Computed values

Within r²SCAN+rVV10, magnesium (0001) [P6$_{3}$/mmc] deposited on lanthanum phosphide (100) [Fm$\bar{3}$m] is found to have a shortest interatomic distance across the interface of 2.60 Å and an interface dipole (ID) of 0.413 eV.
Within r2SCAN, Cd$_{4}$Te$_{2}$SeS [#121] is found to have an E$_{f}$ of -0.7 eV/atom.
BaZnAsF [#129] was studied in an estimate of the branch point (r²SCAN), where its charge neutrality level (CNL) measured from the top of the valence band equals -0.07 eV.
Cmcm ScGe(001) on P3121 Te(10-10), fit 2 was studied in r²SCAN+rVV10 (remark: this method failed a lab check: work of separation), where its ideal work of separation (W$_{sep}$) equals 1.30 J/m^2.
Fm-3m Pt(100) on Pca21 CoAsS(010) was studied in r²SCAN+rVV10 (remark: this method failed a lab check: work of separation), where its ideal work of separation (W$_{sep}$) equals 2.66 J/m^2.
Cu$_{2}$SnTe$_{3}$ (101) [Imm2] deposited on iridium (111) [Fm$\bar{3}$m] was studied in r²SCAN+rVV10, where its ideal work of separation (W$_{sep}$) equals 2.37 J/m^2, its shortest interatomic distance across the interface equals 2.58 Å and its CPD equals -1.41 eV.
Within r²SCAN+rVV10 with HSE06 band edges, NaInS$_{2}$ (10$\bar{1}$4) [R$\bar{3}$m]/silicon (110) [Fd$\bar{3}$m], fit 2 is found to have a VBO (NaInS$_{2}$ relative to Si) of -1.93 eV and a CBO (NaInS$_{2}$ relative to Si) of -0.238 eV.
R-3m BaGeF6(11-20) on Fddd RuAl2(001) was studied in r²SCAN+rVV10 with HSE06 band edges, where its VBO (BaGeF$_{6}$ relative to RuAl$_{2}$) equals -6.84 eV and its CBO (BaGeF$_{6}$ relative to RuAl$_{2}$) equals 1.12 eV.
ML zirconium diselenide contacted by gold (100) was studied in r²SCAN+rVV10 with HSE06 band edges (remark: this method failed a lab check: a barrier's change between two contacts, against spectra), where its electron barrier height equals 0.284 eV and its hole barrier height equals 0.759 eV.
tin disulfide (0001) [P$\bar{3}$m1]/silica (101) [P4$_{1}$2$_{1}$2] was studied in r²SCAN+rVV10 with HSE06 band edges, where its VBO (SnS$_{2}$ relative to SiO$_{2}$) equals 2.15 eV and its CBO (SnS$_{2}$ relative to SiO$_{2}$) equals -3.13 eV.
Within r²SCAN+rVV10, carbon (0001) [P6$_{3}$/mmc] deposited on cesium auride (110) [Pm$\bar{3}$m] is found to have a shortest interatomic distance across the interface of 3.35 Å and an interface dipole (ID) of 0.387 eV.
a-SiO$_{2}$/LaO_x/a-HfO$_{2}$ was studied in r2SCAN (remark: a learned potential made the glass), where its V$_{t}$ shift equals -0.573 V and its thickness gain equals 2.96 Å.